Simulation summary

With ωB97M-V/SMD//B3LYP-D4 with 12 explicit outer waters, we obtain for [Pt(C<sub>2</sub>H<sub>7</sub>NO)(H<sub>2</sub>O)<sub>2</sub>]²⁺(aq) (square planar, singlet, ligand bound by 1 alcohol OH and 1 amine N, protonated at coordinated alcohol O; ligand, in any protonation state: ethanolamine) a total intrinsic atomic orbital charge on the outer waters of 0.57 e.
Calculations on [VF(H<sub>2</sub>O)<sub>5</sub>]²⁺(aq) (octahedral triplet, two unpaired electrons) with ωB97M-V/SMD//B3LYP-D4 with 12 explicit outer waters yield a total intrinsic atomic orbital charge on the outer waters of 0.81 e.
Calculations on aqueous [MoO3(C6H4O2)]²⁻ (trigonal bipyramidal, singlet, ligand bound by 2 phenolic O; ligand, in any protonation state: catecholate) with ωB97M-V/SMD//B3LYP-D4 with 12 explicit outer waters yield a total intrinsic atomic orbital charge on the outer waters of -0.45 e.
With ωB97M-V/SMD//B3LYP-D4 with 12 explicit outer waters, we obtain for aqueous [TeO(OH)2(H2O)2] (square pyramidal, singlet) a total intrinsic atomic orbital charge on the outer waters of -0.01 e.
Calculations on [Ga(NH<sub>3</sub>)(OH)(H<sub>2</sub>O)<sub>4</sub>]²⁺(aq) (octahedral, spin multiplicity 1) with ωB97M-V/SMD//B3LYP-D4 with 12 explicit outer waters yield a total intrinsic atomic orbital charge on the outer waters of 0.59 e.
Calculations on aqueous [Bi(NH3)2(OH)(H2O)3]²⁺ (roughly octahedral, singlet) with ωB97M-V/SMD//B3LYP-D4 with 12 explicit outer waters yield a total intrinsic atomic orbital charge on the outer waters of 0.19 e.
With ωB97M-V/SMD//B3LYP-D4 with 12 explicit outer waters, we obtain for the aqueous [Cu(CH<sub>2</sub>N<sub>5</sub>)(OH)]⁻ ion (linear, singlet, ligand bound by 1 ring N; ligand, in any protonation state: 5-aminotetrazolate) a total intrinsic atomic orbital charge on the outer waters of -0.39 e.
With ωB97M-V/SMD//B3LYP-D4 with 12 explicit outer waters, we obtain for Ru(H<sub>2</sub>PO<sub>4</sub>)(H<sub>2</sub>O)<sub>5</sub>⁺ (aq) (octahedral, singlet, ligand bound by 1 phosphoryl O, protonated at phosphoryl O ×2; ligand, in any protonation state: phosphate) a total intrinsic atomic orbital charge on the outer waters of 0.28 e.
With ωB97M-V/SMD//B3LYP-D4 with 12 explicit outer waters, we obtain for aqueous [Ru(SO4)(H2O)5]⁺ (octahedral, doublet, ligand bound by 1 sulfuryl O; ligand, in any protonation state: sulfate) (remark: a structure keeps a stray imaginary mode) a total intrinsic atomic orbital charge on the outer waters of 0.59 e.
Calculations on Mn(HO<sub>2</sub>)(H<sub>2</sub>O)<sub>5</sub>⁺ (aq) (octahedral, sextet, ligand bound by 1 O, protonated at O; ligand, in any protonation state: peroxide) with ωB97M-V/SMD//B3LYP-D4 with 12 explicit outer waters yield a total intrinsic atomic orbital charge on the outer waters of 0.23 e.
Calculations on [Al(C<sub>5</sub>H<sub>7</sub>O<sub>2</sub>)(H<sub>2</sub>O)<sub>4</sub>]²⁺(aq) (octahedral, singlet, ligand bound by 2 carbonyl O; ligand, in any protonation state: acetylacetonate) with ωB97M-V/SMD//B3LYP-D4 with 12 explicit outer waters yield a total intrinsic atomic orbital charge on the outer waters of 0.64 e.
Calculations on Fe(C<sub>2</sub>H<sub>3</sub>O<sub>2</sub>)<sub>2</sub>(H<sub>2</sub>O)<sub>4</sub>⁺ (aq) (octahedral, sextet, ligand bound by 2 carboxyl O; ligand, in any protonation state: acetate) with ωB97M-V/SMD//B3LYP-D4 with 12 explicit outer waters yield a total intrinsic atomic orbital charge on the outer waters of 0.34 e.
With ωB97M-V/SMD//B3LYP-D4 with 12 explicit outer waters, we obtain for [In(NH<sub>2</sub>OH)<sub>3</sub>(H<sub>2</sub>O)<sub>3</sub>]³⁺ in aqueous solution (octahedral, singlet, ligand bound by 3 O on N, protonated at amine N ×3; ligand, in any protonation state: hydroxylamine) a total intrinsic atomic orbital charge on the outer waters of 0.53 e.
With ωB97M-V/SMD//B3LYP-D4 with 12 explicit outer waters, we obtain for MoF<sub>2</sub>(H<sub>2</sub>O)<sub>4</sub>⁺ (aq) (octahedrally coordinated, quartet spin state) a total intrinsic atomic orbital charge on the outer waters of 0.50 e.
Calculations on aqueous [Cu(C3H10N2)(H2O)3]²⁺ (square pyramidal, doublet, ligand bound by 2 amine N; ligand, in any protonation state: 1,3-diaminopropane) with ωB97M-V/SMD//B3LYP-D4 with 12 explicit outer waters yield a total intrinsic atomic orbital charge on the outer waters of 0.51 e.
With ωB97M-V/SMD//B3LYP-D4 with 12 explicit outer waters, we obtain for In(H<sub>3</sub>SiO<sub>4</sub>)(OH)(H<sub>2</sub>O)<sub>4</sub>⁺ (aq) (octahedral, singlet, ligand bound by 1 O, protonated at O ×3; ligand, in any protonation state: silicate) a total intrinsic atomic orbital charge on the outer waters of 0.38 e.
Calculations on the aqueous [NbO(HPO<sub>4</sub>)(OH)<sub>2</sub>(H<sub>2</sub>O)]⁻ ion (octahedral, singlet, ligand bound by 2 phosphoryl O, protonated at phosphoryl O; ligand, in any protonation state: phosphate) with ωB97M-V/SMD//B3LYP-D4 with 12 explicit outer waters yield a total intrinsic atomic orbital charge on the outer waters of 0.03 e.
With ωB97M-V/SMD//B3LYP-D4 with 12 explicit outer waters, we obtain for [Y(H<sub>3</sub>SiO<sub>4</sub>)(H<sub>2</sub>O)<sub>7</sub>]²⁺(aq) (dodecahedral, singlet, ligand bound by 1 O, protonated at O ×3; ligand, in any protonation state: silicate) a total intrinsic atomic orbital charge on the outer waters of 0.52 e.
Calculations on aqueous [Fe(C2H2N3)(H2O)5]⁺ (octahedral, quintet, ligand bound by 1 ring N; ligand, in any protonation state: 1,2,4-triazole) with ωB97M-V/SMD//B3LYP-D4 with 12 explicit outer waters yield a total intrinsic atomic orbital charge on the outer waters of 0.23 e.
With ωB97M-V/SMD//B3LYP-D4 with 12 explicit outer waters, we obtain for [Ni(C<sub>3</sub>H<sub>4</sub>N<sub>2</sub>)<sub>2</sub>(H<sub>2</sub>O)<sub>4</sub>]²⁺(aq) (octahedral, triplet, ligand bound by 2 ring N, protonated at ring N ×2; ligand, in any protonation state: pyrazole) a total intrinsic atomic orbital charge on the outer waters of 0.45 e.
Calculations on aqueous [Cd(C2H2N3)(H2O)5]⁺ (octahedral, singlet, ligand bound by 1 ring N; ligand, in any protonation state: 1,2,4-triazole) with ωB97M-V/SMD//B3LYP-D4 with 12 explicit outer waters yield a total intrinsic atomic orbital charge on the outer waters of 0.29 e.
With ωB97M-V/SMD//B3LYP-D4 with 12 explicit outer waters, we obtain for the aqueous [Co(C<sub>10</sub>H<sub>12</sub>N<sub>2</sub>O<sub>8</sub>)(H<sub>2</sub>O)]²⁻ ion (capped trigonal prismatic, quartet, ligand bound by 2 amine N and 4 carboxyl O; ligand, in any protonation state: ethylenediaminetetraacetate) a total intrinsic atomic orbital charge on the outer waters of -0.63 e.
Calculations on VO(H<sub>2</sub>O<sub>2</sub>)(O<sub>2</sub>)(H<sub>2</sub>O)<sub>3</sub>⁺ (aq) (pentagonal bipyramidal, singlet, ligand bound by 2 O and 1 OH, protonated at O and coordinated O; ligand, in any protonation state: peroxide) with ωB97M-V/SMD//B3LYP-D4 with 12 explicit outer waters yield a total intrinsic atomic orbital charge on the outer waters of 0.58 e.
With ωB97M-V/SMD//B3LYP-D4 with 12 explicit outer waters, we obtain for Ca(C<sub>2</sub>H<sub>4</sub>NO<sub>2</sub>)(H<sub>2</sub>O)<sub>5</sub>⁺ (aq) (pentagonal bipyramidal, singlet, ligand bound by 2 carboxyl O; ligand, in any protonation state: glycinate) a total intrinsic atomic orbital charge on the outer waters of 0.16 e.
With ωB97M-V/SMD//B3LYP-D4 with 12 explicit outer waters, we obtain for Cu(NH<sub>2</sub>OH)(H<sub>2</sub>O)<sub>3</sub>⁺ (aq) (roughly seesaw, singlet, ligand bound by 1 amine N, protonated at O on N; ligand, in any protonation state: hydroxylamine) a total intrinsic atomic orbital charge on the outer waters of 0.29 e.
With ωB97M-V/SMD//B3LYP-D4 with 12 explicit outer waters, we obtain for the aqueous [Ge(C<sub>3</sub>H<sub>2</sub>O<sub>4</sub>)(OH)<sub>4</sub>]²⁻ ion (trigonal bipyramidal, singlet, ligand bound by 1 carboxyl O; ligand, in any protonation state: malonate) (remark: a species often fell apart among outer waters) a total intrinsic atomic orbital charge on the outer waters of -0.49 e.
With ωB97M-V/SMD//B3LYP-D4 with 12 explicit outer waters, we obtain for aqueous [Pb(C6H5O7)(H2O)2]⁻ (roughly square pyramidal, singlet, ligand bound by 1 alcohol OH and 2 carboxyl O, protonated at coordinated alcohol O; ligand, in any protonation state: citrate) a total intrinsic atomic orbital charge on the outer waters of -0.32 e.
Calculations on [WO<sub>2</sub>(C<sub>2</sub>H<sub>5</sub>O<sub>2</sub>)(OH)(H<sub>2</sub>O)]⁰(aq) (octahedral, singlet, ligand bound by 1 alcohol O and 1 alcohol OH, protonated at coordinated alcohol O; ligand, in any protonation state: ethylene glycol) with ωB97M-V/SMD//B3LYP-D4 with 12 explicit outer waters yield a total intrinsic atomic orbital charge on the outer waters of 0.17 e.
With ωB97M-V/SMD//B3LYP-D4 with 12 explicit outer waters, we obtain for [Ce(OH)<sub>3</sub>(H<sub>2</sub>O)<sub>3</sub>]⁰(aq) (octahedral coordination, spin doublet) a total intrinsic atomic orbital charge on the outer waters of -0.21 e.
With ωB97M-V/SMD//B3LYP-D4 with 12 explicit outer waters, we obtain for the aqueous [Ti(H<sub>3</sub>SiO<sub>4</sub>)(OH)<sub>5</sub>]²⁻ ion (octahedral, singlet, ligand bound by 1 O, protonated at O ×3; ligand, in any protonation state: silicate) a total intrinsic atomic orbital charge on the outer waters of -0.60 e.
Calculations on aqueous [Co(C2H3O2)(H2O)5]²⁺ (octahedral, singlet, ligand bound by 1 carboxyl O; ligand, in any protonation state: acetate) with ωB97M-V/SMD//B3LYP-D4 with 12 explicit outer waters yield a total intrinsic atomic orbital charge on the outer waters of 0.71 e.
With ωB97M-V/SMD//B3LYP-D4 with 12 explicit outer waters, we obtain for the aqueous [FeCl<sub>2</sub>(OH)(H<sub>2</sub>O)]⁻ ion (tetrahedral, quintet) a total intrinsic atomic orbital charge on the outer waters of -0.18 e.